Computed values

BiBeLi (space group No. 216); DFT (r2SCAN); theoretical least direct gap 1.28 eV
Au$_2$RbIBr$_6$ (space group No. 1); r²SCAN+rVV10; density 5.35 g/cm³; energy above competing phases 48 meV/atom; cohesive energy 2.40 eV/atom
Zn$_2$BaCsSb$_4$ (space group No. 99); r²SCAN+rVV10; volume 32.0 Å³ per atom
Mn$_3$Cu$_4$LaO$_{12}$ (space group No. 148); DFT (PBE); largest atomic moment 2.17 μB; magnetisation 0.34 T; size of the spin polarisation at Fermi level 15 %
SnPtHf (space group No. 216); DFT (PBE); net magnetic moment 0.00 μB per atom
BeCoLiH$_6$ (space group No. 216); hybrid DFT (HSE06); theoretical band gap 3.61 eV
VAuF$_6$ (space group No. 10); r²SCAN+U; largest atomic moment 0.80 μB; magnetisation 0.00 T; lead of parallel spins over the best other order -56 meV per magnetic atom
Ga2Se2S (space group Cc); hybrid DFT (HSE06); theoretical least direct gap 2.68 eV
CoMn3Te4 (space group P-42m); r²SCAN+rVV10; formation energy -0.39 eV per atom
TlAuI2 (space group C2/m); hybrid DFT (HSE06); theoretical band gap 3.52 eV
Sn$_3$Zr$_5$Ge (space group No. 193); DFT (r2SCAN); density 7.60 g/cm³; energy above competing phases -59 meV/atom; cohesive energy 5.46 eV/atom; states at Fermi level 0.50 per eV per atom
antimony trioxide (space group No. 137); DFT (r2SCAN); net magnetic moment 0.00 μB per atom
HfZrN2 (space group P63/mmc), no spin; DFT (r2SCAN); volume 11.8 Å³ per atom
FeCl2F (space group C2/c); a study of an altermagnet's splitting in HSE06 (with r²SCAN+U's k-mesh correction) (remark: from a coarse k-mesh); mean altermagnetic splitting in HSE06 0.055 eV
LiOCN (space group Cm); r²SCAN+rVV10; density 1.98 g/cm³; cohesive energy 5.34 eV/atom
germanium difluoride (space group No. 19), compare: mixture; LDA against the same mixture; energy in LDA above the mixture of its competing phases -2 meV per atom